DFT results

According to DFT (r2SCAN), the (11-20) surface of SnGe3 in P3m1 (6.2 Å film, hydrogen-capped) has a VBM depth below vacuum of 5.12 eV.

At the LAK level, a (11-20)-oriented trigonal ordered In0.5Ga0.5P surface in P3m1 (film thickness 6.0 Å) shows a CBM depth below vacuum of 4.30 eV.

According to rev-vdW-DF2, diamond-cubic Ge has an electronic density of states near the Fermi level (within about 0.4 eV) of 0.055 states/eV per atom.

According to DFT-PBEsol, a (100)-oriented tetragonal Pb2Mg2Ba surface in P4/nmm (film thickness 4.9 Å) has an electronic density of states near the Fermi level (within about 0.2 eV) of 0.463 states/eV per atom.

According to DFT (LDA), the (11-20) surface of CdSiAs2 in R3m (4.2 Å film) has a VBM depth below vacuum of 5.46 eV.

According to DFT-PBE, a (010) film of ordered W0.5Mo0.5Si2 (~8 Å thick ({001} of the parent tetragonal lattice), outermost Si replaced by Al) has a calculated band gap Eg of 0.00 eV.

At the DFT (LDA) level, rhombohedral MoSeTe in R3m shows a harmonic mean of the directional hole effective masses of 1.074 m_e, a Voigt–Reuss–Hill shear modulus of 32.61 GPa, a Hill Young's modulus EH of 80.26 GPa, a single-crystal elastic constant C11 of 162.9 GPa and a single-crystal elastic constant C12 of 42.12 GPa.

At the PBE+D3(BJ) level, a sheet of NbMoSe4 in Pmma (1 layer) shows a work function of 5.45 eV.